According to HSE06, N_O near the a-Al₂O₃/a-InGaZn₄O₇ interface (2.3 Å deep in the a-Al₂O₃ layer measured from interface 1, bonded to 4 Al) (remark: one site in one model; a metastable level; this method missed its lab check; includes rebonding) has a vertical level above valence band of amorphous InGaZn4O7 (charge 0 to +1) of -0.08 eV, a relaxation energy after the vertical transition (charge 0 to +1) of 1.81 eV and a mass-weighted displacement ΔQ between the charge states (+1/0) of 11.2 amu^½ Å.